DFT results

the lithium thallium selenide LiTlSe2 (I-42d) was studied in GGA-PBEsol, where its B0 equals 31 GPa.

B1 CdS was studied in LDA (remark: doubtful: it includes the strain energy of another functional's geometry), where its ΔHf equals -0.62 eV per atom. As measured, CdS (P63mc) has a formation enthalpy of -34.6 kcal/mol (291 K).

Pb (Fm-3m) was studied in GGA-PBEsol, where its B0 equals 47 GPa. In experiments on Pb (Fm-3m), the bulk modulus is 43 GPa (298 K, isothermal).

Ca3PbSe4 (Pm-3m) was studied in GGA-PBEsol, where its B0 equals 53 GPa.